amorphous phase of InGaZnO4 (270 K/ps quench), O atom (bonded to 1 Ga and 2 Zn; 3.48 Å from the defect) at interstitial H (charge -1; as a hydroxyl; nearest metals Zn at 2.4 Å, Zn at 2.5 Å, In at 2.7 Å, In at 2.8 Å and Ga at 3.2 Å) by HSE06 on r2SCAN geometries (remark: such values missed their lab check; a learned potential made the glass; metals trap two of the electrons, and in HSE06 such forms are almost never as stable as charge +1) → oxygen-17 quadrupolar coupling C_Q 4.91 MHz